Task: estimate the r2SCAN result for an O atom (bonded to 2 In, 1 Ga and 1 Zn; to 1 In, 1 Ga and 1 Zn without the defect; 3.98 Å from the defect) at an O vacancy holding one H (charge +1; as H on metal; the missing O was bonded to 1 In, 1 Ga and 2 Zn; nearest metals Ga at 1.9 Å, In at 2.3 Å, Zn at 2.6 Å, Zn at 3.1 Å and In at 3.6 Å) in non-crystalline InGaZnO4 (remark: such values missed their lab check; a learned potential made the glass; includes a lasting rearrangement of the glass).
Answer: C_Q(¹⁷O) 2.46 MHz and asymmetry ηQ of the quadrupole coupling tensor 0.40